{"formula": "clean TiN(100) surface", "case": "surface Ti atom (bonded to 5 N, and to Zn of the adsorbate; level with the adsorbate-free surface's top heavy atom; one of 2 alike) beside the adsorbed product of the step ZnEt2 → ZnEt* + Et*, adsorption density 0.86 nm⁻²", "xc": "r²SCAN on r²SCAN+rVV10 geometries", "remark": "the product may have lower forms", "ground-state Bader charge of Ti [e]": 1.74, "net Bader charge of the core-ionized titanium atom, core-hole charge included [e]": 1.36, "initial-state Ti 2p3/2 CLS range over like atoms (max − min) [eV]": 0.24}
{"formula": "bare C54-TiSi2(001)", "case": "surface Ti atom (bonded to 8 Si, and to Br and Ti of the adsorbate; level with the adsorbate-free surface's top heavy atom; one of 2 alike) beside intact adsorbed TiBr4, coverage 0.64 per nm²", "xc": "r²SCAN on r²SCAN+rVV10 geometries", "remark": "the thin slab distorts; the surface is metastable, as it has a lower form; partly dissociated, with a bond stretched by over 18%", "ground-state Bader charge of Ti [e]": 1.31, "net Bader charge of the core-ionized titanium atom, core-hole charge included [e]": 0.90}